Calculations on tetragonal Pt3SrGe (space group #129) with r2SCAN yield a ρλ figure of merit along the worst transport axis of 35.5 ×10⁻¹⁶ Ω m².